Crystal & Symmetry & Method & CIELAB lightness L* & a* value & CIELAB b* & CIELAB chroma \\
\hline
TiIr & Pm-3m & r2SCAN & 75 & -2 & 0.00 & 2 \\
BaAu3In2 & Cmcm & r2SCAN & 81 & 3 & 2 & 4 \\
WMo$_{4}$Si$_{3}$ & I4/mcm & r2SCAN & 77 & 2 & -4 & 5 \\
YSc$_{2}$Al$_{2}$ & P4/mbm & r2SCAN & 73 & 4 & 7 & 8 \\
Ca$_{2}$Pt$_{3}$AuAl$_{4}$ & P-4m2 & r2SCAN & 87 & 1 & 4 & 4 \\
SrCaGa4 & Imm2 & r2SCAN & 81 & -2 & -5 & 6 \\
CaMgBi & I4/mmm & r²SCAN+rVV10 & 73 & -1 & -2 & 2 \\
FeRhIr$_{4}$ & Pmmm & r2SCAN & 89 & 0.00 & 2 & 2 \\
LaPt3Si & P4mm & r2SCAN & 77 & 2 & 3 & 4 \\
MgRuZn & Imma & r2SCAN & 80 & -3 & 6 & 7 \\
YRh$_{2}$P$_{2}$ & P4/nmm & r2SCAN & 74 & 1 & 3 & 3 \\
Ni2SbAs3 & Pm & r2SCAN & 82 & 0.00 & 0.00 & 0.00 \\
InGaBi & I4mm & r²SCAN+rVV10 & 93 & -1 & -2 & 2 \\
Ag$_{2}$ZnIn & P4mm & r2SCAN & 89 & 0.00 & 0.00 & 0.00 \\
Mg$_{3}$NiAl$_{3}$Ge$_{2}$ & P-62m & r2SCAN & 83 & 3 & 4 & 5 \\
Au$_{8}$In$_{2}$Al$_{3}$ & Cmmm & r2SCAN & 91 & 0.00 & 1 & 1 \\
WMo & P4/nmm & r2SCAN & 80 & 1 & 2 & 2 \\
Er$_{2}$Pd$_{2}$In & P4/mbm & r2SCAN & 76 & 3 & 1 & 3 \\
AgZr3S6 & R-3 & r2SCAN & 65 & -2 & 1 & 3 \\
TbNi2Si2 & I4/mmm & r2SCAN & 69 & 9 & 2 & 10 \\
BaCu$_{5}$Ga$_{7}$ & Imm2 & r2SCAN & 87 & 0.00 & 1 & 1 \\
Pd15Sn4Te & P4/mmm & r2SCAN & 85 & -1 & 3 & 3 \\
Zr$_{6}$NiS$_{2}$ & P-62m & r2SCAN & 80 & 0.00 & 4 & 4 \\
LaPdAg & Pmma & r2SCAN & 72 & -2 & -3 & 4 \\